Calculated properties

Task: estimate the DFT (r2SCAN) result for the 48 Ga atoms in amorphous ternary oxide containing indium and gallium in a mole ratio of 1 to 2 (quenched sample no. 4, free of defects) (remark: such values missed their lab check; a learned potential made the glass).
Answer: mean absolute ⁷¹Ga quadrupolar coupling constant C_Q over all sites 16.8 MHz, mean abs(C_Q) of ⁷¹Ga (26 sites, Ga–O CN = 4) 18.5 MHz, mean abs(C_Q) of ⁷¹Ga (19 sites, Ga–O CN = 5) 15.6 MHz and mean abs(C_Q) of ⁷¹Ga (3 sites, Ga–O CN = 6) 9.4 MHz